Q: What does HSE06@PBE give for In2SeS (space group No. 31)?
A: The theoretical VBM–CBM gap is 1.86 eV.

Q: What does PET-OMAD-S (machine-learned potential) give for In3P2As (space group No. 156)?
A: The G_VRH is 28.64 GPa, the VRH Young's modulus is 74.32 GPa, the stiffness matrix element C11 is 106.8 GPa, the stiffness matrix element C12 is 42.35 GPa, the stiffness matrix element C13 is 34.75 GPa and the stiffness matrix element C33 is 112.7 GPa.

Q: What does GFN1-xTB (tight binding) give for TiSi3C4 (space group No. 156)?
A: The average volume per atom is 11.3 Å³ per atom.

Q: What does PBEsol give for Hf3SiNb2N6 (space group P-3m1)?
A: The average volume per atom is 10.6 Å³ per atom.

Task: estimate the r2SCAN result for antifluorite Li2Se.
Answer: min. optical phonon freq. at Γ (imag. as negative) 280.4 cm^-1

Task: estimate the PBE result for RbCuMnN2 (space group No. 115).
Answer: net spin moment 0.60 μB/atom

Q: What does MACE-MPA-0+D3(BJ) (machine-learned potential) give for Cd2SnZnO4 (space group No. 38) (at a pressure of 4 GPa)?
A: The average volume per atom is 13.4 Å³ per atom.

Task: estimate the MACE-MPA-0 (machine-learned potential) result for Fe2CoNiB4 (space group Pm) (-1.5% biaxial strain in the (100) plane).
Answer: average volume per atom 7.7 Å³ per atom

Task: estimate the PBEsol result for β-NaGaO2.
Answer: Debye temperature (elastic) 408.1 K

Q: What does MACE-MPA-0 (machine-learned potential) give for Li2MnCoP2 (space group P-4m2) (+0.5% biaxial strain in the (001) plane) (remark: without LO-TO splitting)?
A: The maximum zone-center phonon frequency (no LO-TO splitting) is 359 cm^-1.

Q: What does PBEsol give for La2BiAlO6 (space group No. 148) (remark: doubtful: it includes the strain energy of another functional's geometry)?
A: The formation energy per atom is -2.82 eV per atom.

Task: estimate the PBE result for FeCoB2 (space group No. 26).
Answer: average DOS within approximately ±0.2 eV of the Fermi level 0.543 states/eV per atom, spin polarisation near the Fermi level -60.85 % and highest spin magnetic moment among all atomic sites 1.154 Bohr magnetons